Simulation summary

crystal, symmetry, method, conduction-band effective mass [mₑ]
Rb₄GeP₄S₁₂, "C2/c, no. 15", r²SCAN+rVV10, 2.50
CrYBaO₄, "Pnma, no. 62", r²SCAN+U, 5.20
yttrium oxide iodide, "P4/nmm, no. 129", r²SCAN+rVV10, 1.80
CaGeS2, P21/m, r²SCAN+rVV10, 0.63
Ag₈Ba₂S₇, "Pmn2₁, no. 31", DFT (r2SCAN), 0.49
C₅H₆N₂O₄, "P-1, no. 2", r²SCAN+rVV10, 3.60
titanium(III) oxybromide, "Pmmn, no. 59", r²SCAN+U+rVV10, 2.20
Y₃Fe₅O₁₂ garnet, -, r²SCAN+U, 1.20
AlIn₄CuSe₈, "P-42m, no. 111", r²SCAN+rVV10, 0.15
K₃RbCs₄F₈, "R-3m, no. 166", DFT (r2SCAN), 0.49
monoclinic Cr₂NaK₃O₈, -, DFT (r2SCAN), 7.00
Pa₂Ag₂BaO₇, "Immm, no. 71", DFT (r2SCAN), 0.69
Ca2Cr3O8, P-1, r²SCAN+U, 3.60
C₁₆H₃₉NaO₆Si₃, "R3, no. 146", r²SCAN+rVV10, 1.30
Ga₂PoSe₄, "I4/m, no. 87", r²SCAN+rVV10, 0.28
ZrKCsS₃, "C2/c, no. 15", r²SCAN+rVV10, 2.20
FeAcN₃, "C2/m, no. 12", DFT (r2SCAN), 2.70
C₁₆H₁₄BN₆Tl, "P2₁, no. 4", r²SCAN+rVV10, 3.50
Ba₄As₂Se, "Fd-3m, no. 227", r²SCAN+rVV10, 0.45
CsAu2AsS4, I222, r²SCAN+rVV10, 1.50
PbMn5Cl12, C2/m, r²SCAN+U+rVV10, 2.10
C₁₃H₁₀BF₂N₃, "Cc, no. 9", r²SCAN+rVV10, 3.70
Mg₂K₂SbP, "P4mm, no. 99", r²SCAN+rVV10, 0.28
C₄H₈Cl₂CoO₂, "C2/c, no. 15", r²SCAN+rVV10, 20.00